Calculated properties

According to PBEsol ΔSCF on r²SCAN+rVV10 geometries, a surface Zr atom (bonded to 7 O, and to F of the adsorbate; 1.2 Å below the adsorbate-free surface's top heavy atom) beside intact adsorbed hexafluorobutadiene on hydroxylated (-111) surface of monoclinic ZrO2 with 4.5 bridging OH groups per nm² (adsorption density 0.75 nm⁻²) (remark: its lab check passed, but had no case like this; its calibration, in a metal, may not carry over; less sure for a transition metal in a compound) has an E_B(Zr 3d5/2) (adsorbate-free surface E_vac = 0, calibrated to one experimental line) of 186.33 eV.